{"compound": "rhombohedral Ba2PtCuZn6", "space_group": "R-3m, rhombohedral", "method": "HSE", "theoretical band gap [eV]": 0.00}
{"compound": "trigonal AgCu2 (11-20) surface", "space_group": "P3112, trigonal", "system": "8.4 Å film", "method": "r²SCAN", "mean distance to the nearest neighbour [Å]": 2.539, "distance between the film's outermost nuclei [Å]": 7.619, "shortest distance between two atoms [Å]": 2.446}
{"compound": "hexagonal Cu6InGa", "space_group": "P-6m2, hexagonal", "system": "substitutional Pd on the Cu site (site 1 of 2), 1 in 36", "method": "r²SCAN", "density of states within about 0.4 eV of the Fermi level [states/eV per atom]": 0.288}
{"compound": "CdHgSe2", "space_group": "Cm", "system": "(010) surface, 10.8 Å film", "method": "HISS", "remark": "doubtful: it includes the strain energy of another functional's geometry", "surface energy [J/m2]": 0.28}
{"compound": "monoclinic Mg2PdAu8", "space_group": "C2/m, monoclinic", "method": "HISS", "density of states within about 0.4 eV of the Fermi level [states/eV per atom]": 0.217}
{"compound": "tetragonal Co2TlSe2 (101) surface", "space_group": "I4/mmm, tetragonal", "system": "3.6 Å film", "method": "r²SCAN", "remark": "doubtful", "spin polarisation near the Fermi level [%]": 9.21, "largest spin moment on one atom [μB]": 2.115}
{"compound": "tetragonal K2NaNbSe4 (100) surface", "space_group": "I-42m, tetragonal", "system": "12.0 Å film", "method": "MS2", "electron affinity [eV]": 3.88}
{"compound": "monoclinic Zn4Ga5Al2 (001) surface", "space_group": "C2/m, monoclinic", "system": "12.1 Å film", "method": "GGA-PBEsol", "mean distance to the nearest neighbour [Å]": 2.678, "distance between the film's outermost nuclei [Å]": 11.82, "shortest distance between two atoms [Å]": 2.576}
{"compound": "monoclinic CaCu3Si2Ge2O12", "space_group": "C2/m, monoclinic", "method": "DFT-LDA", "remark": "doubtful: it includes the strain energy of another functional's geometry", "energy of mixing from CaCu3Ge4O12 and CaCu3Si4O12 in the Im-3 structure [meV/atom]": 9.726}
{"compound": "tetragonal TlCuS", "space_group": "P4/nmm, tetragonal", "system": "substitutional Pd on the Cu site, 1 in 8", "method": "HSE", "remark": "doubtful: it includes the strain energy of another functional's geometry", "substitution energy [eV]": 0.53}
{"compound": "tetragonal TaRuRhGa (100) surface", "space_group": "I-4m2, tetragonal", "system": "4.1 Å film", "method": "HISS", "work function [eV]": 4.47}
{"compound": "rhombohedral SnGe4S3Te2 (11-20) surface", "space_group": "R3m, rhombohedral", "system": "6.0 Å film", "method": "r²SCAN", "electron affinity [eV]": 4.14}